First-principles data

Within DFT (PBEsol), the chromium molybdenum silicide Cr3Mo3Si2 (R-3) is found to have a computed band gap of 0.00 eV. Within DFT (r2SCAN), Ca6TaSO7 (F-43m) is found to have a computed band gap of 0.00 eV. Within HSE06+D3(BJ), MgAl2SiO6 (P-3m1) is found to have a computed band gap of 3.24 eV. Within hybrid DFT (HSE06), the hafnium niobium molybdenum nitride Hf2Nb3MoN6 (Amm2) (-3% biaxial strain in the (001) plane) is found to have a computed band gap of 0.00 eV. Within SCAN+rVV10, Mo4SiC2P (P-6m2) is found to have a computed band gap of 0.00 eV. Within hybrid DFT (HSE06), the rubidium silver phosphide Rb2AgP (Cmcm) is found to have a computed band gap of 1.84 eV. Ga4NPAs2 (Pmm2) was studied in SOGGA11 (remark: doubtful: the gap is so narrow that the bands may be crossed or inverted), where its computed band gap equals 0.10 eV. LaYRe2CSi2 (Cm) (on the lattice of LaYFe2CSi2) was studied in hybrid DFT (HSE06), where its computed band gap equals 0.00 eV. Sc3Au2Zn2In2 (Cm) (on the lattice of Sc3Au2Al2Zn2) was studied in hybrid DFT (HSE06), where its computed band gap equals 0.00 eV. the silver cobalt rhodium fluoride AgCoRhF6 (P312) was studied in r2SCANh, where its computed band gap equals 2.93 eV. LaAlF6 (Fm-3m) (-2% uniaxial strain along [110]) was studied in DD-RSH-CAM, where its computed band gap equals 14.07 eV. α-cristobalite SiO2 (P4_12_12) was studied in HSE06@PBE, where its computed band gap equals 7.41 eV. Experimentally, SiO2 (amorphous, fused silica) has a band gap of 9.0 eV (298 K).